Simulation summary

Formula, Case, Method, Remark, Result
ligand-exchange pathway from IrCl(CO)₃ + AlI₃ to IrI(CO)₃ + AlClI₂ in the gas phase, -, PW6B95-D3(BJ)//ωB97X-D3(BJ), not checked against measurements, ΔrH(298 K) -44.4 kJ mol⁻¹
the reaction CHCHCH* → C2H2* + CH* on Al-terminated Ni2Al3(10-11), -, r2SCAN+rVV10//rev-vdW-DF2, not checked against measurements, ΔE_rxn (species adsorbed separately) -0.83 eV
amorphous ternary oxide containing gallium and zinc in a mole ratio of 1 to 2, "Zn atom (bonded to 4 O; 3.99 Å from the defect) at an O vacancy holding two H (charge +2; as one H on metal and a hydroxyl; the missing O was bonded to 1 Ga and 3 Zn; nearest metals Ga at 1.7 Å, Zn at 2.3 Å, Zn at 2.8 Å, Zn at 3.0 Å and Zn at 3.4 Å)", LAK on r2SCAN geometries, such values missed their lab check; a learned potential made the glass, C_Q(⁶⁷Zn) -7.0 MHz
polar orthorhombic (Pca21) HfO2 with La on 6.25% of the cation sites and compensating vacancies on 1.56% of the O sites, "(001) film at -3% biaxial strain, one quasi-random Hf30La2O63 cell, uniform polarization reversal with oxygen crossing the cation planes, through Pbcm", HSE06 on r2SCAN+rVV10 geometries, -, calculated bandgap (at the transition state) 4.92 eV